With r2SCAN, we obtain for F_O in amorphous Ga-Zn oxide (Ga:Zn = 1:2) (at an O site originally bonded to Ga at 1.77 Å, Zn at 1.90 Å, Zn at 1.96 Å) (remark: a learned potential made the glass; not checked against measurements; one site in one model; the ion has left its site, so it's more like an interstitial near a neutral vacancy) a trap depth E_c − E_t (-1/+1) of -0.65 eV.
With r2SCAN molecular dynamics, we obtain for one impact of a neutral 25 eV Ar atom on α-cristobalite SiO2(101) with 4.9 Cl per nm² (incident along the normal, aimed at a point 0.1 Å from the highest Si atom, on a line that passes 0.79 Å from Cl 1.9 Å above the top and 0.10 Å from Si at the top, slab at 0 K, depths below the host's highest atom, negative above it) (remark: one trajectory, not a mean) a projectile kinetic energy at 1.2 fs of 25.00 eV, a projectile kinetic energy at 7.1 fs of 24.89 eV, a projectile kinetic energy at 13 fs of 23.85 eV, a projectile kinetic energy at 19 fs of 18.34 eV, a projectile kinetic energy at 24.3 fs of 9.90 eV and a projectile kinetic energy at 29 fs of 6.59 eV.
Calculations on Be on Ga's site next to S on N's site in wurtzite GaN (P63mc) (charge 0, atom: Be with 3 N at 1.75 to 1.76 Å and 1 S at 2.14 Å, part of the defect) with PBEsol ΔSCF on r2SCAN geometries (remark: such values missed their lab check, which had only other elements) yield a Be 1s core-level binding energy shift relative to substitutional Be on the Ga site in charge state -1 of 0.43 eV.
Calculations on a Se(Zn) center in zincblende zinc(II) selenide (net spin 1 μB at charge +1 and 0 μB at charge 0) with DD-r2SCAN (remark: other motions may carry the capture; such barriers missed their lab check, and real ones can be far lower) yield an activation barrier for capture of a hole at charge 0, Marcus model of 0.03 eV.
With HSE06+D3(BJ), we obtain for an S vacancy with added H near the interface of amorphous HfO₂ on monolayer WS₂ (1.5 Å into the monolayer WS2 from interface 1) (remark: one site in one model; the passivant doesn't stay bonded at the defect; its depth differs with its charge; this method missed its lab check) an E(+1/0) − E_v, 1L-WS₂ of 1.37 eV and an E(0/-1) − E_v, 1L-WS₂ of 1.91 eV.
Calculations on hydrogen interstitial in a-Ga₂O₃ (180-atom sample no. 3) with r2SCAN + transition-state theory (remark: a learned potential made the glass; the activation energy is too high, to judge by measurements) yield an activation energy for defect diffusion (charge +1, 100–400 °C) of 0.90 eV and a log D_0 (base 10, D_0 in cm²/s) from the Arrhenius relation D = D_0 exp(-E_a/kT), q = +1, 100 to 400 °C of -2.1.
Calculations on adsorbed SiH₃ on a bare monoclinic ZrO₂ (1̄11) surface (coverage 0.75 per nm², intact) with RPBE-D3//r2SCAN+rVV10 (remark: not checked against measurements) yield an adsorption energy, negative when adsorption is favourable of -1.44 eV.
Calculations on monolayer Ga₂Se₂Te in the α-In₂Se₃ structure with atomic sequence Se–Ga–Se–Ga–Te from bottom to top (relaxed from a polar start, fourfold metal below and sixfold above) with HSE06 on r2SCAN+rVV10 geometries (remark: not checked against measurements; another form is lower than the polar one) yield a computed bandgap energy of 0.60 eV.
With r2SCAN+rVV10 + harmonic transition-state theory on rescaled rev-vdW-DF2 geometries and vibrations, we obtain for near-surface diffusion of atomic H into the Ru(101̄0) slab (the most weakly bound atom of an adsorbed layer of 14.4 H atoms/nm² (10 per cell), with the others left on the surface, from its most stable site up to 2.15 Å deep to that 2.15 to 4.3 Å deep, no tunneling) (remark: not checked against measurements) a decadic logarithm of the 200 °C rate coefficient in s⁻¹ of 4.6, a decadic logarithm of the 300 °C rate coefficient in s⁻¹ of 6.1 and a decadic logarithm of the 400 °C rate coefficient in s⁻¹ of 7.1.
Calculations on a Cd(Si) center in beta-trisilicon tetranitride (charge -1, spin 1/2, about Cs symmetry, nucleus: Si with 4 N at 1.72 to 1.73 Å, 1.73 Å from the atom with the most spin, the higher in isotropic coupling's size of 2 such) with PBEsol on HSE06 geometries (remark: the isotropic part lacks core polarization) yield an A_iso(²⁹Si) of 21.1 MHz and a silicon-29 dipolar hyperfine coupling constant (A∥ − A_iso)/2 of 0.30 MHz.
Calculations on inward diffusion of P at the Al/Ir-terminated IrAl(110) surface (2.0 P atoms/nm², from its most stable site on the surface to that 2.15 to 4.3 Å deep) with rev-vdW-DF2 (remark: not checked against measurements; a whole plane shifted sideways, so it may depend on the slab's size; a lower route may have been missed; rough, as the saddle is mainly a motion of other atoms; the saddle leads to a state with a displaced host atom) yield a zero-point energy correction to the barrier of 0 eV.
Calculations on the reaction CoH(PF3)4(g) + 4 SiH3Cl(g) → CoSi2(s) + 4 PF3(g) + 2 SiCl2(g) + 13/2 H2(g) with ωB97M(2) with measured sublimation enthalpies and rev-vdW-DF2's formation energy of the solid (remark: the same calculation in ωB97M-V missed its lab check) yield an enthalpy of reaction at 298 K of 5.20 eV.